Computed values

According to HSE06 (VASP, free layers: 3, layers: 6), O* on the Pd(111)-supported Pt monolayer with +2% applied strain has an adsorption energy of oxygen on increasing the coverage from 1/2 to 1 ML of 0.59 eV.
According to RPA (VASP, free layers: 3, k points: 12, layers: 6), oxygen on Pt(111) at -0.5% strain has an adsorption energy of oxygen on increasing the coverage from 1/2 to 1 ML of 0.66 eV.
At the HSE06 (VASP, free layers: 2, layers: 4) level, O_ads on Ir(111) covered with one monolayer of Tc shows an adsorption energy of oxygen on increasing the coverage from 1/2 to 1 ML of -2.98 eV.
According to RPA (VASP, free layers: 2, k points: 12, layers: 4), oxygen on a monolayer of Al on Os on Pd(111) has an adsorption energy of oxygen on increasing the coverage from 1/2 to 1 ML of -5.26 eV.